When substitutional arsenic on the silicon site (6-fold site) in NbReSi (#157) (1 out of 9) is calculated with DFT (PBE), the a is 6.780 Å, the lattice parameter c is 3.444 Å, the ⟨d⟩ from the doped site to its 6 NNs is 2.588 Å and the relative change in mean atomic volume is 1.370 %.
When O4RuTi (#113) is calculated with DFT (r2SCAN), the a is 4.611 Å, the lattice parameter c is 5.912 Å, the ρ_calc is 5.625 g/cc, the average nearest-neighbor distance is 1.932 Å and the minimum nearest-neighbour distance is 1.932 Å.
We ran DFT (PBEsol) on BAlNP (R3m) and found that its a is 3.159 Å, its lattice parameter c is 15.89 Å, its ρ_calc is 3.003 g/cc, its average nearest-neighbor distance is 1.766 Å and its minimum nearest-neighbour distance is 1.590 Å.
We ran DFT (r2SCAN) on substitutional nitrogen on the carbon site (site 5 of 8) in ordered Sn0.125Si0.875C (#8) (12.5% N-doped) and found that its a is 21.15 Å, its b-axis lattice constant is 3.132 Å, its lattice parameter c is 5.442 Å, its ⟨d⟩ from the doped site to its 4 NNs is 1.961 Å and its relative change in mean atomic volume is -0.596 %.
When GeMoSi3W (#38) is calculated with DFT (PBE), the a is 4.601 Å, the b-axis lattice constant is 4.602 Å and the lattice parameter c is 7.967 Å.
When substitutional antimony on the silicon site (site 2 of 3) in 6H-CSi (#186) (1 out of 24) is calculated with DFT (PBE), the a is 3.121 Å, the lattice parameter c is 15.30 Å, the ⟨d⟩ from the doped site to its 4 NNs is 2.067 Å and the relative change in mean atomic volume is 1.825 %.
We ran DFT-LDA on substitutional bromine on the sulfur site (site 3 of 3) in ordered SnS1.25Se0.75 (#160) (10% Br-doped) and found that its a is 7.420 Å, its lattice parameter c is 18.09 Å, its ⟨d⟩ from the doped site to its 3 NNs is 2.861 Å and its relative change in mean atomic volume is 1.162 %.
We ran PBE+D3(BJ) on SeTeTi (#160) and found that its a is 3.553 Å, its lattice parameter c is 19.56 Å, its ρ_calc is 5.929 g/cc, its average nearest-neighbor distance is 2.626 Å and its average spacing between neighboring layers is 6.520 Å. As measured, SeTeTi (CdI2 type, P-3m1) has a density of 5.79 g/cm³ (X-ray diffraction).
When Ag3BrCl2 (#71) is calculated with DFT (PBE), the a is 4.020 Å, the b-axis lattice constant is 5.699 Å and the lattice parameter c is 12.04 Å.
When substitutional germanium on the indium site (next to 1 In and 3 Te) in GaIn3Se2Te2 (#156) (1 out of 12) is calculated with r2SCAN+D3(BJ), the a is 4.100 Å, the lattice parameter c is 17.12 Å, the ⟨d⟩ from the doped site to its 4 NNs is 2.731 Å and the relative change in mean atomic volume is -0.632 %.
We ran rev-vdW-DF2 on BrCoS (#59) and found that its a is 3.388 Å, its b-axis lattice constant is 4.394 Å, its lattice parameter c is 7.843 Å, its ρ_calc is 4.861 g/cc, its average nearest-neighbor distance is 2.287 Å and its average spacing between neighboring layers is 7.843 Å.
When kesterite-type Cu2Se4SiZn is calculated with DFT (PBEsol), the a is 5.515 Å and the lattice parameter c is 10.90 Å.